First-principles data

r2SCAN gives PdSrSi(001) surface (space group P2<sub>1</sub>3, cubic) (9.7 Å thin film) an average distance from each atom to its closest neighbor of 2.580 Å, a film thickness measured between the outermost atomic centers of 8.392 Å and a minimum interatomic distance of 2.286 Å.
mBEEF predicts that the (10-11) surface of ThCd2 (space group P6/mmm) (13.3 Å film) has a work function Φ of 3.62 eV.
PBEsol predicts that the point defect Fe<sub>Cu</sub> (site 4 of 5) in Cu<sub>7</sub>Co (space group P2/m, monoclinic) (1 of 28 replaced) has an electronic DOS in a window of about ±0.4 eV centered on the Fermi energy of 0.544 states/eV per atom, a spin polarization near the Fermi level of -39.89 %, a total magnetization of the cell of 8.222 μ_B and a max. atomic spin moment m<sub>s</sub> of 2.642 μ_B.
r2SCAN+D3(BJ) gives the neutral point defect Se<sub>S</sub> in PtTaSSe<sub>3</sub> (space group P3m1, trigonal) (24 atoms per supercell) an electronic DOS in a window of about ±0.4 eV centered on the Fermi energy of 0.324 states/eV per atom.
r2SCAN predicts that the neutral point defect V<sub>Hf</sub> (site 2 of 2) in ordered Hf<sub>0.75</sub>Zr<sub>0.25</sub>Co (space group R-3m, rhombohedral) (32 atoms per supercell) has an average displacement of first-nearest-neighbor atoms away from the defect site of 0.120 Å and a largest displacement of a host atom of 0.165 Å.
PBEsol predicts that ordered Rb<sub>0.5</sub>K<sub>2.5</sub>As (space group P3m1, trigonal) has a B<sub>0</sub> of 14 GPa.
HSE06 gives Nb4NiInC2 (space group P-6m2) an electronic DOS in a window of about ±0.2 eV centered on the Fermi energy of 0.352 states/eV per atom.
r2SCAN gives ilmenite-type magnesium titanate a G<sub>Hill</sub> of 96.77 GPa, a Young's modulus E in the Hill approximation of 246.6 GPa, a C11 of 349.0 GPa, a C12 of 147.5 GPa, a C13 of 94.36 GPa and a C33 of 286.5 GPa.
SevenNet-0 (machine-learned potential) predicts that Sr4SbTe2Cl (space group I4/mmm) (remark: without LO-TO splitting) has a highest Γ-point phonon frequency of 134 1/cm.
HSE06 gives SnGa<sub>2</sub>Au<sub>2</sub>(0001) surface (space group P6<sub>3</sub>/mmc, hexagonal) (19.1 Å thin film) (remark: doubtful) a work function Φ of 4.03 eV.
HSE06 predicts that N substituting for C (site 2 of 3) in Ti6C5F (space group C2/m) (1 in 20) has an electronic DOS in a window of about ±0.4 eV centered on the Fermi energy of 0.251 states/eV per atom.
r2SCAN predicts that the neutral point defect V<sub>O</sub> (next to 3 Rh and 1 Zn) in Zn<sub>2</sub>Rh<sub>3</sub>MgO<sub>8</sub> (space group R-3m, rhombohedral) (28 atoms per supercell) has an average displacement of first-nearest-neighbor atoms away from the defect site of -0.033 Å and a largest displacement of a host atom of 0.069 Å.